Calculated properties

formula; symmetry; case; method; remark; result
tantalum nitride; No. 187; isolated [0001] wire in vacuum, 1.34 nm in diameter,, wire stoichiometry Ta19N19, 38 atoms in the 1D unit cell, temperature 300 K, axial current flow; RPBE on rescaled r2SCAN geometries; "not checked against measurements; a lower magnetic state may have been missed"; "Sharvin conductance 7.46 G₀; ballistic conductance per unit cross-sectional area 0.400 ×10¹⁵ S/m²; ballistic conductance per area normalized to the bulk value 14.3; conductivity normalised by its bulk value at the same constant τ 11.7; G↑/(G↑ + G↓) in the ballistic limit (↑ = majority spin) 49 %"
titanium; No. 194; isolated [0001] wire in vacuum, 0.79 nm in diameter,, 13 atoms per unit cell, T = 300 K, transport along the wire axis; RPBE on rescaled r2SCAN geometries; "not checked against measurements; partly reconstructed from the ideal cut; a lower magnetic state may have been missed"; "ballistic conductance at E − EF = -0.2 eV 3.78 G₀; ballistic conductance at E − EF = -0.1 eV 2.88 G₀; ballistic conductance at E − EF = +0.1 eV 3.69 G₀; ballistic conductance at E − EF = +0.2 eV 2.94 G₀"
hafnium nitride; No. 225; isolated [110] wire in vacuum, 1.28 nm in diameter,, wire stoichiometry Hf18N18, 36 atoms in the 1D unit cell, temperature 300 K, axial current flow; RPBE on rescaled r2SCAN geometries; "not checked against measurements; another spin state competes"; "ballistic conductance at E − EF = -0.2 eV 5.99 G₀; ballistic conductance at E − EF = -0.1 eV 5.57 G₀; ballistic conductance at E − EF = +0.1 eV 5.03 G₀; ballistic conductance at E − EF = +0.2 eV 6.51 G₀"
Cu3Al; No. 59; isolated [100] wire in vacuum, 0.76 nm in diameter,, a shorter than b, 16 atoms per repeat, as Al4Cu12, 300 K, current along the wire; r2SCAN meta-GGA; not checked against measurements; "ballistic conductance at E − EF = -0.2 eV 7.91 G₀; ballistic conductance at E − EF = -0.1 eV 6.11 G₀; ballistic conductance at E − EF = +0.1 eV 5.95 G₀; ballistic conductance at E − EF = +0.2 eV 5.86 G₀"
OsAl; No. 221; isolated [110] wire in vacuum, 0.8 nm in diameter,, wire stoichiometry Al8Os8, 16 atoms in the 1D unit cell, temperature 300 K, axial current flow; RPBE on rescaled r2SCAN geometries; "not checked against measurements; partly reconstructed from the ideal cut; functionals differ widely on its moments; its moments gain little, and may vanish with more k-points"; "Sharvin conductance 4.52 G₀; ballistic conductance per unit cross-sectional area 0.673 ×10¹⁵ S/m²; ballistic conductance per area normalized to the bulk value 0.505; conductivity normalised by its bulk value at the same constant τ 0.263; G↑/(G↑ + G↓) in the ballistic limit (↑ = majority spin) 42 %"
Al3Ir; No. 194; isolated [0001] wire in vacuum, 0.98 nm in diameter,, wire stoichiometry Al28Ir10, 38 atoms in the 1D unit cell, temperature 300 K, axial current flow; r2SCAN meta-GGA; "not checked against measurements; partly reconstructed from the ideal cut; magnetic here, unlike the bulk, perhaps spuriously; another spin state competes"; "ballistic conductance at E − EF = -0.2 eV 3.68 G₀; ballistic conductance at E − EF = -0.1 eV 5.28 G₀; ballistic conductance at E − EF = +0.1 eV 4.18 G₀; ballistic conductance at E − EF = +0.2 eV 4.22 G₀"
Mo3Al; No. 223; isolated [100] wire in vacuum, 0.56 nm in diameter,, wire stoichiometry Al2Mo6, 8 atoms in the 1D unit cell, temperature 300 K, axial current flow; RPBE on rescaled r2SCAN geometries; not checked against measurements; "ballistic conductance at E − EF = -0.2 eV 4.89 G₀; ballistic conductance at E − EF = -0.1 eV 5.58 G₀; ballistic conductance at E − EF = +0.1 eV 4.44 G₀; ballistic conductance at E − EF = +0.2 eV 5.72 G₀"
nickel; No. 225; isolated [110] wire in vacuum, 0.61 nm in diameter,, 7 atoms per unit cell, T = 300 K, transport along the wire axis; r2SCAN on rescaled PBEsol geometries; not checked against measurements; "ballistic conductance at E − EF = -0.2 eV 5.94 G₀; ballistic conductance at E − EF = -0.1 eV 6.95 G₀; ballistic conductance at E − EF = +0.1 eV 7.05 G₀; ballistic conductance at E − EF = +0.2 eV 6.38 G₀"
cobalt; No. 194; isolated [10-10] wire in vacuum, 1.19 nm in diameter,, 46 atoms per unit cell, T = 300 K, transport along the wire axis; r2SCAN on rescaled PBEsol geometries; "not checked against measurements; a lower magnetic state may have been missed"; "ballistic conductance at E − EF = -0.2 eV 12.8 G₀; ballistic conductance at E − EF = -0.1 eV 12.6 G₀; ballistic conductance at E − EF = +0.1 eV 12.0 G₀; ballistic conductance at E − EF = +0.2 eV 12.2 G₀"
Ni2Al3; No. 164; isolated [2-1-10] wire in vacuum, 0.66 nm in diameter,, wire stoichiometry Al6Ni4, 10 atoms in the 1D unit cell, temperature 300 K, axial current flow; r2SCAN meta-GGA; not checked against measurements; "ballistic conductance at E − EF = -0.2 eV 4.76 G₀; ballistic conductance at E − EF = -0.1 eV 4.89 G₀; ballistic conductance at E − EF = +0.1 eV 3.33 G₀; ballistic conductance at E − EF = +0.2 eV 1.95 G₀"
osmium monosilicide; No. 221; isolated [111] wire in vacuum, 0.44 nm in diameter,, wire stoichiometry Os3Si3, 6 atoms in the 1D unit cell, temperature 300 K, axial current flow; RPBE on rescaled r2SCAN geometries; not checked against measurements; "ballistic conductance at E − EF = -0.2 eV 3.04 G₀; ballistic conductance at E − EF = -0.1 eV 3.00 G₀; ballistic conductance at E − EF = +0.1 eV 2.81 G₀; ballistic conductance at E − EF = +0.2 eV 2.75 G₀"
molybdenum phosphide; No. 187; isolated [2-1-10] wire in vacuum, 1.91 nm in diameter,, wire stoichiometry Mo32P32, 64 atoms in the 1D unit cell, temperature 300 K, axial current flow; PBEsol on rescaled r2SCAN geometries; not checked against measurements; "ballistic conductance at E − EF = -0.2 eV 15.4 G₀; ballistic conductance at E − EF = -0.1 eV 15.1 G₀; ballistic conductance at E − EF = +0.1 eV 15.6 G₀; ballistic conductance at E − EF = +0.2 eV 16.4 G₀"
ZrSi2; Cmcm; free-standing 1.32 nm diameter [001] nanowire, 30 atoms per repeat, as Zr10Si20, 300 K, current along the wire; PBEsol on rescaled r2SCAN geometries; not checked against measurements; "Sharvin conductance 4.82 G₀; ballistic conductance per unit cross-sectional area 0.277 ×10¹⁵ S/m²; ballistic conductance per area normalized to the bulk value 0.733; conductivity normalised by its bulk value at the same constant τ 0.423"